First-principles data

NH2- and H-passivated Si(100)-2×1 (one of each per dimer, NH2 lining one side of the row and H the other), Ta atom (bonded to 5 Cl, and to N of the surface) of intact adsorbed TaCl5, coverage 0.85 per nm² by r2SCAN+rVV10 => length of the shortest tantalum–chlorine bond 2.28 Å, length of the longest tantalum–chlorine bond 2.35 Å, Ta–N bond length to the surface 2.27 Å, vertical distance above the highest heavy atom of the adsorbate-free surface 2.0 Å